First-principles data

We ran Stillinger-Weber (force field) on CdHg4SeTe4 (R3m) (+4.5% biaxial strain in the (11-20) plane, other dimensions held) and found that its total energy per atom referenced to zero strain is 38.34 meV/atom and its mean in-plane normal stress in the tension-positive convention is 3.876 GPa.
We ran non-SCC DFTB (tight binding) on alpha-quartz SiO2 (+2% biaxial strain in the (0001) plane) and found that its total energy per atom referenced to zero strain is 2.236 meV/atom and its mean in-plane normal stress in the tension-positive convention is 1.401 GPa.
When rhombohedral LaNa2O6I (R-3) (-1% biaxial strain in the (11-20) plane) is calculated with r2SCAN+rVV10, the total energy per atom referenced to zero strain is 1.576 meV/atom and the mean in-plane normal stress in the tension-positive convention is -1.873 GPa.
When cubic InN (F-43m) (-2.4% uniaxial strain along [111]) is calculated with PET-MAD-S 1.6+D3(BJ) (machine-learned potential), the total energy per atom referenced to zero strain is 5.923 meV/atom and the uniaxial stress (tension positive) is -4.958 GPa.
We ran GGA-PBEsol on rhombohedral ordered Ga0.8Al0.2P0.4As0.6 (R3m) (-1.5% biaxial strain in the (0001) plane) and found that its total energy per atom referenced to zero strain is 5.453 meV/atom and its mean in-plane normal stress in the tension-positive convention is -2.751 GPa.
We ran Tersoff (force field) on monoclinic ordered Ge0.125Si0.875 (Cm) (-0.8% biaxial strain in the (001) plane) and found that its total energy per atom referenced to zero strain is 1.396 meV/atom and its mean in-plane normal stress in the tension-positive convention is -1.379 GPa.
When rhombohedral B4PAsSb2 (R3m) (+1% uniaxial strain along [11-20], other dimensions held) is calculated with GGA-PBEsol, the total energy per atom referenced to zero strain is 1.246 meV/atom and the uniaxial stress (tension positive) is 2.608 GPa.
When hexagonal ordered Ge0.5Si0.5C (P-6m2) (+1.5% uniaxial strain along [1-100], other dimensions held) is calculated with GFN1-xTB (tight binding) (remark: doubtful: it relaxed to a cell whose proportions differ from the given one's by over 8%), the total energy per atom referenced to zero strain is 4.773 meV/atom and the uniaxial stress (tension positive) is 5.530 GPa.
When tetragonal V2LuYSe8 (I-4) (+0.75% biaxial strain in the (001) plane) is calculated with PET-MAD-S 1.6 (machine-learned potential), the total energy per atom referenced to zero strain is 0.834 meV/atom and the mean in-plane normal stress in the tension-positive convention is 0.722 GPa.
When trigonal Sc6O (P-31m) (-4.5% uniaxial strain along [0001]) is calculated with SevenNet-l3i5 (machine-learned potential), the total energy per atom referenced to zero strain is 15.01 meV/atom and the uniaxial stress (tension positive) is -5.130 GPa.
We ran LDA on orthorhombic ordered Mg0.2Zn0.8Se0.2Te0.8 (Imm2) (+2.4% uniaxial strain along [001]) and found that its total energy per atom referenced to zero strain is 2.065 meV/atom and its uniaxial stress (tension positive) is 1.052 GPa.
We ran LDA on RbNa2H3 (Immm) (+0.75% uniaxial strain along [001]) and found that its total energy per atom referenced to zero strain is 0.003 meV/atom and its uniaxial stress (tension positive) is 0.271 GPa.
We ran rVV10 on triclinic Al2AgCuC2O2Cl8 (P1) (-1.5% uniaxial strain along [010]) and found that its total energy per atom referenced to zero strain is 0.510 meV/atom and its uniaxial stress (tension positive) is -0.470 GPa.
When trigonal ordered In0.25Al0.75N (P3m1) (+2.4% biaxial strain in the (0001) plane, other dimensions held) is calculated with PET-MAD-S 1.6+D3(BJ) (machine-learned potential), the total energy per atom referenced to zero strain is 17.76 meV/atom and the mean in-plane normal stress in the tension-positive convention is 9.828 GPa.
We ran WC on tetragonal Al2ScN3 (I-4m2) (-1% uniaxial strain along [001]) and found that its total energy per atom referenced to zero strain is 0.461 meV/atom and its uniaxial stress (tension positive) is -1.246 GPa.
When MgHgZn2Se4 (P-4m2) (-1.5% biaxial strain in the (001) plane) is calculated with PET-OMat-S (machine-learned potential), the total energy per atom referenced to zero strain is 2.099 meV/atom and the mean in-plane normal stress in the tension-positive convention is -0.872 GPa.
We ran PET-MAD-S 1.6 (machine-learned potential) on Ti3AlC (Pm-3m) (+2.4% biaxial strain in the (001) plane, other dimensions held) and found that its total energy per atom referenced to zero strain is 17.20 meV/atom and its mean in-plane normal stress in the tension-positive convention is 7.594 GPa.
We ran GGA-PBEsol on α-Li2O (+1% uniaxial strain along [001], other dimensions held) and found that its total energy per atom referenced to zero strain is 0.310 meV/atom and its uniaxial stress (tension positive) is 2.068 GPa.
We ran GGA-PBEsol on Ga2GeTe (I-42d) (+3% biaxial strain in the (001) plane) and found that its total energy per atom referenced to zero strain is 11.37 meV/atom and its mean in-plane normal stress in the tension-positive convention is 2.189 GPa.
When orthorhombic ordered Sr0.25Ca0.75Te0.5S0.5 (Cmmm) (+1.5% biaxial strain in the (001) plane) is calculated with PET-MAD-S 1.6 (machine-learned potential), the total energy per atom referenced to zero strain is 3.803 meV/atom and the mean in-plane normal stress in the tension-positive convention is 1.341 GPa.
When orthorhombic Al3NPAs (Imm2) (+1% uniaxial strain along [010], other dimensions held) is calculated with GGA-PBEsol, the total energy per atom referenced to zero strain is 0.959 meV/atom and the uniaxial stress (tension positive) is 1.841 GPa.
We ran GGA-PBEsol on orthorhombic ordered Cd0.8Hg0.2S0.8Te0.2 (Imm2) (-2% biaxial strain in the (001) plane) and found that its total energy per atom referenced to zero strain is 3.169 meV/atom and its mean in-plane normal stress in the tension-positive convention is -0.967 GPa.
When FeCuC5N6O (I4mm) (+2.4% biaxial strain in the (001) plane) is calculated with SevenNet-l3i5+D3(BJ) (machine-learned potential) (remark: doubtful: it relaxed to a cell whose proportions differ from the given one's by over 8%), the total energy per atom referenced to zero strain is -4.388 meV/atom and the mean in-plane normal stress in the tension-positive convention is 0.464 GPa.
We ran r2SCAN+rVV10 on BP (P-6m2) (-2% uniaxial strain along [1-100]) and found that its total energy per atom referenced to zero strain is 8.075 meV/atom and its uniaxial stress (tension positive) is -7.907 GPa.
When tetragonal PdNiPt8 (P4/m) (+1.6% biaxial strain in the (001) plane) is calculated with CHGNet 0.3.0 (machine-learned potential), the total energy per atom referenced to zero strain is 2.288 meV/atom and the mean in-plane normal stress in the tension-positive convention is 1.470 GPa.
We ran SevenNet-0+D3(BJ) (machine-learned potential) on trigonal Bi2In2Se5 (P-3m1) (-4.5% biaxial strain in the (0001) plane) and found that its total energy per atom referenced to zero strain is 18.37 meV/atom and its mean in-plane normal stress in the tension-positive convention is -2.453 GPa.
When zincblende AlSb (+1% uniaxial strain along [110]) is calculated with PET-MAD-S 1.6 (machine-learned potential), the total energy per atom referenced to zero strain is 0.573 meV/atom and the uniaxial stress (tension positive) is 0.662 GPa.
We ran r2SCAN+D3(BJ) on TiAs2S6 (R3) (+1.5% biaxial strain in the (0001) plane, other dimensions held) and found that its total energy per atom referenced to zero strain is 2.798 meV/atom and its mean in-plane normal stress in the tension-positive convention is 1.245 GPa.
When monoclinic ordered Al0.5In0.5P0.25As0.25Sb0.5 (Cm) (-0.5% uniaxial strain along [100]) is calculated with r2SCAN+SOC, the total energy per atom referenced to zero strain is 0.215 meV/atom and the uniaxial stress (tension positive) is -0.492 GPa.
When rhombohedral ZnGaInO4 (R3m) (+1% uniaxial strain along [0001]) is calculated with r2SCAN+D4, the total energy per atom referenced to zero strain is 0.702 meV/atom and the uniaxial stress (tension positive) is 1.960 GPa.
When orthorhombic SnHfO4 (Cmmm) (-1.5% biaxial strain in the (001) plane) is calculated with r²SCAN, the total energy per atom referenced to zero strain is 6.903 meV/atom and the mean in-plane normal stress in the tension-positive convention is -5.775 GPa.
We ran GGA-PBEsol on monoclinic ordered Sn0.5Ge0.5S0.5Te0.5 (Pm) (-1% biaxial strain in the (100) plane) and found that its total energy per atom referenced to zero strain is 1.226 meV/atom and its mean in-plane normal stress in the tension-positive convention is -0.752 GPa.